Calculated properties

K2TeO4 in I4/mmm by PBEsol -> Debye temperature (elastic) 419.7 K
NbTa$_5$Te$_6$ in P$\bar{6}$2m, no. 189 by MACE-MPA-0 (machine-learned potential) (remark: doubtful: it relaxed to a cell whose proportions differ from the given one's by over 8%) -> Debye temperature (elastic) 279.9 K
Co$_2$Ga$_5$La in Immm, no. 71 by PBEsol -> Debye temperature (elastic) 328.8 K
In$_2$Pd in P4/mmm, no. 123 by AM05 -> Debye temperature (elastic) 193.7 K
HSbSr$_2$ in P4/nmm, no. 129 by PBEsol -> Debye temperature (elastic) 272.8 K
Ir$_2$Ni in P$\bar{3}$m1, no. 164 by PBEsol -> Debye temperature (elastic) 437.0 K
AgHg$_2$ScSe$_4$ in I$\bar{4}$2m, no. 121 by PBEsol -> Debye temperature (elastic) 137.9 K
Y2AgF8 in C2/m by PBEsol -> Debye temperature (elastic) 337.6 K
CsH$_4$PdRb in Pmmm, no. 47 by N12 -> Debye temperature (elastic) 174.1 K
S$_2$ScZn in R$\bar{3}$m, no. 166 by HSE06 -> Debye temperature (elastic) 413.6 K
AlCuMg$_2$Se$_4$ in I$\bar{4}$2m, no. 121 by SOGGA -> Debye temperature (elastic) 251.8 K
AgSScSe in R3m, no. 160 by PBEsol -> Debye temperature (elastic) 242.6 K
H$_4$La$_2$S in R$\bar{3}$m, no. 166 by PBEsol -> Debye temperature (elastic) 404.2 K
AgSTl in Pnma, no. 62 by PBEsol -> Debye temperature (elastic) 141.8 K
AsKS$_2$ in P$\bar{3}$m1, no. 164 by PBEsol -> Debye temperature (elastic) 349.0 K
Al4NP2As in Amm2 by PBEsol -> Debye temperature (elastic) 491.4 K